DFT results

Formula  Symmetry  Functional  Formation energy per atom [eV atom⁻¹]
Ca3Pd  Pnma  r2SCAN  -0.42